Computed values

Within r2SCAN+rVV10, N_O (site 2 of 3) in CsTaP2O8 (C2/m) (sublattice concentration 1/24) is found to have a net μ_spin per cell of 1 μ_B and a maximum local spin moment of 0.549 μ_B.
Within DFT-HSE06, TaCo2 (Fd-3m) (remark: doubtful) is found to have a net μ_spin per cell of 17.79 μ_B.
Cr_Ge in monoclinic indium germanate (sublattice concentration 1/8) was studied in DFT-r2SCAN, where its net μ_spin per cell equals 2 μ_B and its maximum local spin moment equals 1.641 μ_B.
S substituting for Se in NaGdSe2 (R-3m) (12.5% S) was studied in DFT-r2SCAN, where its net μ_spin per cell equals 28 μ_B and its maximum local spin moment equals 7.019 μ_B.